formula	symmetry	case	functional	d_NN(K) at the dislocation core, q = +1 [angstrom]	Löwdin Q(K), core site, charge state +1 [e]	lowest-energy site to core center distance (q = +1) [angstrom]	excess Voronoi volume of its most stable site in the clean dislocation core, for charge state +1 [%]
Si	Fd-3m, No. 227	K interstitial at the 90° Shockley partial dislocation, Burgers vector 1/6⟨112⟩, line along ⟨110⟩, glide plane (111), core structure: glide set, with the single-period reconstruction, one defect per 15.4 Å of line	r2SCAN	2.76	0.83	3.3	1.2